Task: estimate the Hartree-Fock result for tetragonal GaHgCdAgTe₄ (I-4, No. 82).
Answer: mixing energy relative to AgCd₂GaTe₄ and AgHg₂GaTe₄ in the I-42m structure 0.294 meV atom⁻¹